Calculated properties

At the SOGGA level, cubic Cu3BiS4 (copper bismuth sulfide) (P-43m, cubic) shows an E_f of -0.21 eV/atom.